DFT results

crystal & case & theory & remark & result \\
\hline
interstitial Zn near the a-SiO$_2$/a-InGaZnO$_4$ interface (model 2) & 0.7 Å from interface 1 in a-SiO$_2$, bonded to 4 O for q = +2 and to 4 O for q = 0 & HSE06 hybrid DFT & one site in one model; one charge is only metastable; includes a wider rearrangement of the stack; this method missed its lab check & transition level above valence band of amorphous InGaZnO4 (+2/+1) 3.28 eV; transition level below conduction band of amorphous InGaZnO4 (+2/+1) -0.66 eV; transition level above valence band of amorphous SiO2 (+2/+1) 4.71 eV; transition level below conduction band of amorphous SiO2 (+2/+1) 2.76 eV; transition level above valence band of amorphous InGaZnO4 (+2/0) 2.65 eV; transition level below conduction band of amorphous InGaZnO4 (+2/0) -0.03 eV \\
near-interface C_O plus H in an a-HfO$_2$/a-InGaZnO$_4$ stack & 0.9 Å deep in a-InGaZnO$_4$, measured from interface 1 & TASK & one site in one model; one charge is only metastable; the glass itself may hold the carrier; includes a wider rearrangement of the stack; the same calculation in HSE06 missed its lab check & transition level above valence band of amorphous InGaZnO4 (+1/0) 2.71 eV \\
chlorine interstitial near the heterointerface of an amorphous Al$_2$O$_3$ film on amorphous InGaZnO$_4$ & amorphous InGaZnO$_4$ side of interface 1, depth 0.9 Å, bound to 1 Ga and 1 Zn in the +1 charge state, 1 Ga and 1 Zn in the -1 state & TASK & one site in one model; the glass itself may hold the carrier; includes a wider rearrangement of the stack; involves a charge at which the stack's own anions bond to each other; the defect moves or rebonds away from this site; not converged with the cell's size; the same calculation in HSE06 missed its lab check & transition level above valence band of amorphous InGaZnO4 (+1/-1) 0.06 eV \\